First-principles data

the reaction AlH3(N(CH3)3)* → AlH2(N(CH3)3)* + H* on Al/Ni-terminated NiAl(110) precovered with 3.7 (Cp) per nm², 1.64 nm² cell; RPBE//rev-vdW-DF2 (remark: the layer rearranges into a higher form than its reference, and a lower one may exist; the clean surface's cell may differ in width); transition-state destabilisation relative to the clean surface, both energies referenced to the gas (positive = less stable) 1.19 eV
the reaction Ir(CH2CHCH2)(CO)3* → Ir(CH2CHCH2)(CO)2* + CO* on Ir(111) precovered with 5.6 CO per nm², 1.61 nm² cell; r²SCAN+rVV10//rev-vdW-DF2 (remark: the same calculation in rev-vdW-DF2 missed its lab check on clean surfaces' barriers; the barrier may be far too high, as the path may not begin at the reactant's lowest pose; the clean surface's value is doubtful; it binds differently on the clean surface); transition-state destabilisation relative to the clean surface, both energies referenced to the gas (positive = less stable) 1.40 eV
surface reaction Al(CH3)2Cl(a) → Al(CH3)Cl(a) + CH3(a) on Al-terminated Al3Ta(110) with F preadsorbed at 15.1 atoms nm⁻², simulation cell of 1.4 nm² in the surface plane; RPBE//rev-vdW-DF2 (remark: the layer has a lower arrangement that the search missed; the saddle has no imaginary mode on a rigid slab; the surface itself rearranges; counts from the reactant's rearranged layer; the search may have missed a lower arrangement of the layer; may include a further rebuilding of the surface; it binds differently on the clean surface; the clean surface's value is doubtful); transition-state destabilisation relative to the clean surface, both energies referenced to the gas (positive = less stable) 1.56 eV
reaction Rh(CH2CHCH2)(CO)2* → Rh(CH2CCH2)(CO)2* + H* on Si-terminated MnP-type RhSi(011) (axes b < a < c) precovered with 3.8 CH2CHCH2 per nm², simulation cell of 1.58 nm² in the surface plane; RPBE//rev-vdW-DF2 (remark: the layer has a lower arrangement that the search missed; the surface itself rearranges; the barrier may be too low, as DFT didn't follow the whole path); transition-state destabilisation relative to the clean surface, both energies referenced to the gas (positive = less stable) 1.77 eV
the reaction Ti(N(CH3)2)2Cl2* + H* → Ti(N(CH3)2)2Cl* + HCl* on Al-terminated γ-TiAl(110) precovered with 6.6 H per nm², 1.37 nm² cell; rev-vdW-DF2 (remark: this method missed its lab check on clean surfaces' barriers; the layer has a lower arrangement that the search missed; the layer rearranges into a lower form than its reference; only an estimate, as no saddle converged); transition-state destabilisation relative to the clean surface, both energies referenced to the gas (positive = less stable) -0.35 eV
the reaction SiH3CH3* → CH3* + SiH3* on Si-terminated NbSi2(10-12) precovered with 3.9 N(CH3)2 per nm², 1.53 nm² cell; optB88-vdW//rev-vdW-DF2 (remark: the same calculation in rev-vdW-DF2 missed its lab check on clean surfaces' barriers; the surface itself rearranges; the layer rearranges into a higher form than its reference, and a lower one may exist; the clean surface was searched harder than the layer; it binds differently on the clean surface); transition-state destabilisation relative to the clean surface, both energies referenced to the gas (positive = less stable) 1.37 eV
Ru(C6H6)(chd)* → Ru(cyclo[CCHCHCHCHCH])(chd)* + H* on Ru(0001), CO precoverage 7.5 nm⁻², 1.59 nm² cell, chd: 1,3-cyclohexadiene; optB88-vdW//rev-vdW-DF2 (remark: the same calculation in rev-vdW-DF2 missed its lab check on clean surfaces' barriers; the clean surface's cell may differ in width); transition-state destabilisation relative to the clean surface, both energies referenced to the gas (positive = less stable) 0.18 eV
the reaction SiH2I2* → SiH2I* + I* on Si-terminated PtSi(011) (axes b < a < c) precovered with 5.1 F per nm², 1.58 nm² cell; optB88-vdW//rev-vdW-DF2 (remark: the same calculation in rev-vdW-DF2 missed its lab check on clean surfaces' barriers; the barrier may be too high, as the path starts above the reactants' lowest state; the surface itself rearranges; the layer rearranges into a higher form than its reference, and a lower one may exist; it binds differently on the clean surface); transition-state destabilisation relative to the clean surface, both energies referenced to the gas (positive = less stable) 0.96 eV